First-principles data

formula & symmetry & system & functional & remark & conduction band minimum below the vacuum level [eV] \\
\hline
monoclinic ordered WS1.5Te0.5 & #12 & ultrathin sheet, 2 layers & LDA & - & 3.55 \\
tetragonal Sn3CdSe4 (110) surface & #123 & 11.8 Å film & r2SCAN & - & 3.92 \\
monoclinic ordered Cd0.75Zn0.25Se0.75Te0.25 (010) surface & #8 & 6.4 Å film & HSE06 & - & 3.61 \\
monoclinic CsTeSe3 (001) surface & #14 & 6.5 Å film & r2SCAN & - & 3.42 \\
orthorhombic AuCa2N (110) surface & #63 & 10.3 Å film & r2SCAN+D4 & - & 2.40 \\
orthorhombic RbH2OF (010) surface & #62 & 6.2 Å film & HISS & - & 0.83 \\
orthorhombic InCuTe2 (100) surface & #31 & 11.0 Å film & PBEsol & - & 4.13 \\
ordered PbS0.5Te0.125Se0.375 & - & ultrathin sheet & LDA & doubtful & 3.37 \\
monoclinic Ga4SiO8 (001) surface & #12 & 15.1 Å film & HSE06 & - & 4.82 \\
orthorhombic Na3Sr2CaSb2Bi (010) surface & #38 & 20.9 Å film & AM05 & - & 1.40 \\
rhombohedral MnC2O6 & #148 & ultrathin sheet, 4 layers & HSE06 & - & 5.66 \\
orthorhombic V2NiO6 (010) surface & #38 & 5.3 Å film & r2SCAN+rVV10 & - & 6.02 \\
Zr2N2O & I4/mmm & (100) surface, 10.0 Å film & r2SCAN & - & 2.39 \\
orthorhombic Ga2NP (110) surface & #26 & 12.1 Å film & HSE06 & - & 3.77 \\
orthorhombic CuKO2 (100) surface & #63 & 4.5 Å film & r2SCAN+D3(BJ)-ATM & - & 2.10 \\
tetragonal BeCN2 (110) surface & #122 & 10.9 Å film & LDA & - & 2.35 \\
beta-NaN3 (11-20) surface & - & 10.9 Å film & LDA & - & 1.67 \\
InYI6 & - & V(I)[0] defect in a sheet, 32-atom cell & r2SCAN & - & 4.76 \\
rhombohedral In5NP4 (11-20) surface & #160 & 4.0 Å film & HISS & - & 3.40 \\
K2MnCl4Br2 & I4/mmm & (101) surface, 22.6 Å film & r2SCAN & - & 5.79 \\
orthorhombic Sr2Si (110) surface & #62 & 4.3 Å film & PBEsol+D3(BJ) & - & 0.81 \\
monoclinic CoCl3 & #12 & ultrathin sheet, 3 layers & r2SCAN+rVV10 & - & 5.46 \\
PdF4 & - & sheet & HISS & - & 9.90 \\
rhombohedral CdPb4STe4 (11-20) surface & #166 & 4.4 Å film & r2SCAN+rVV10 & - & 3.51 \\